Calculated properties

Formula; Space group; System; Method; Average DOS within approximately ±0.4 eV of the Fermi level [states/eV per atom]
Ta3Mo3Al2C4; No. 156; substitutional Nb impurity at the Mo site (Nb_{Mo}) (site 3 of 3), doped with 16.7% niobium; PBEsol; 0.396
InPbTe2; No. 166; substitutional Cl impurity at the Te site (Cl_{Te}), doped with 12.5% chlorine; LDA; 0.390